Simulation summary

Task: estimate the r2SCAN+rVV10 result for two-layer SnS2 with antiparallel alignment and atomic planes ordered AbC AcB from bottom to top (stacking listed bottom to top, anions in uppercase, symmetric dual-gate doping, electronic temperature 300 K, fixed atomic positions) (remark: not checked against measurements).
Answer: share of the carriers on layer 1 from the bottom with 3×10¹³ holes per cm² 0.51, share of the carriers on layer 2 from the bottom with 3×10¹³ holes per cm² 0.49, share of the carriers on layer 1 from the bottom with 1×10¹³ holes per cm² 0.52, share of the carriers on layer 2 from the bottom with 1×10¹³ holes per cm² 0.48, share of the carriers on layer 1 from the bottom with 0.3×10¹³ holes per cm² 0.53 and share of the carriers on layer 2 from the bottom with 0.3×10¹³ holes per cm² 0.47

Q: What does DFT (LDA) give for a 4-layer stack of InSe in AbbA BccB AbbA BccB stacking (stacking listed bottom to top, anions in uppercase, symmetric dual-gate doping, electronic temperature 300 K, fixed atomic positions) (remark: not checked against measurements)?
A: The share of the carriers on layer 1 from the bottom with 3×10¹³ holes per cm² is 0.18, the share of the carriers on layer 2 from the bottom with 3×10¹³ holes per cm² is 0.31, the share of the carriers on layer 3 from the bottom with 3×10¹³ holes per cm² is 0.32, the share of the carriers on layer 4 from the bottom with 3×10¹³ holes per cm² is 0.19, the share of the carriers on layer 1 from the bottom with 1×10¹³ holes per cm² is 0.16 and the share of the carriers on layer 2 from the bottom with 1×10¹³ holes per cm² is 0.33.

Task: estimate the DFT (LDA) result for a bilayer of α-In2Se3-type In2S3 (fourfold side down) on α-In2Se3-type In2S3 (fourfold side up) in AcBbA BcCaB stacking (sites lettered from the bottom, anions in capitals, doped by two symmetric gates, carriers at 300 K, atoms held fixed) (remark: not checked against measurements).
Answer: share of the carriers on layer 1 from the bottom with 3×10¹³ holes per cm² 0.51, share of the carriers on layer 2 from the bottom with 3×10¹³ holes per cm² 0.49, share of the carriers on layer 1 from the bottom with 1×10¹³ holes per cm² 0.52, share of the carriers on layer 2 from the bottom with 1×10¹³ holes per cm² 0.48, share of the carriers on layer 1 from the bottom with 0.3×10¹³ holes per cm² 0.54 and share of the carriers on layer 2 from the bottom with 0.3×10¹³ holes per cm² 0.46

Task: estimate the DFT (LDA) result for a 4-layer stack of WSe2 in AbA BcB CaC AbA stacking (sites lettered from the bottom, anions in capitals, doped by two symmetric gates, carriers at 300 K, atoms held fixed) (remark: not checked against measurements).
Answer: share of the carriers on layer 1 from the bottom with 3×10¹³ holes per cm² 0.10, share of the carriers on layer 2 from the bottom with 3×10¹³ holes per cm² 0.27, share of the carriers on layer 3 from the bottom with 3×10¹³ holes per cm² 0.39, share of the carriers on layer 4 from the bottom with 3×10¹³ holes per cm² 0.25, share of the carriers on layer 1 from the bottom with 1×10¹³ holes per cm² 0.05 and share of the carriers on layer 2 from the bottom with 1×10¹³ holes per cm² 0.25